| formula | space group | method | result |
|---|---|---|---|
| C2H9NO6P2 | P-1 | r2SCAN+rVV10 | bulk modulus 27 GPa |
| Rh7Sn3 | C2/m | DFT-r2SCAN | bulk modulus 209 GPa |
| ZrVSi | I4/mmm | DFT-r2SCAN | states at the Fermi level per eV per atom of its element (Zr 4d) 0.45; states at the Fermi level per eV per atom of its element (V 3d) 0.64; states at the Fermi level per eV per atom of its element (Si 3p) 0.12 |
| Sc2HfTi3N6 | C2/m | DFT-r2SCAN | reflectance (450 nm) 16 %; reflectance (550 nm) 38 %; reflectance (633 nm) 69 %; reflectance (650 nm) 72 % |
| Pd2Pt5Zn2 | C2/m | DFT-r2SCAN | resistivity times mean free path along worst axis 15.9 ×10⁻¹⁶ Ω m² |
| BaIrGa6 | P4/mmm | DFT-r2SCAN | formation energy -0.48 eV per atom |
| SrHf7O15 | P-1 | DFT-r2SCAN | bulk over shear modulus 2.13; longitudinal sound speed 5.34 km/s; transverse sound speed 2.87 km/s; mean sound speed 3.20 km/s; Debye temperature 416 K; minimum lattice thermal conductivity 1.2 W/(m K) |
| Tb2Pd2Pb | P4/mbm | DFT-r2SCAN | states at the Fermi level 0.52 per eV per atom |
| Ba2Pd5Si4 | Fmmm | DFT-r2SCAN | electrons per atom (filled shells, Ba 5p) 6.0; band centre from the Fermi level (filled shells, Ba 5p) -13.75 eV; electrons per atom (filled shells, Pd 4d) 9.3; band centre from the Fermi level (filled shells, Pd 4d) -3.77 eV; electrons per atom (filled shells, Si 3p) 3.0; band centre from the Fermi level (filled shells, Si 3p) -3.31 eV |
| La2Ni15Ag2 | R-3m | DFT-r2SCAN | electrons per atom (filled shells, Ag 4d) 9.8; band centre from the Fermi level (filled shells, Ag 4d) -5.45 eV |
| MgBeTe2 | Pmn21 | r2SCAN+rVV10 | gap slope with pressure -59.0 meV/GPa; computed gap slope with log volume 2.79 eV; computed least direct gap slope with log volume 2.79 eV; hydrostatic bulk modulus 47.2 GPa |
| Au2CuGe | P4/mmm | DFT-r2SCAN | formation energy 0.10 eV per atom |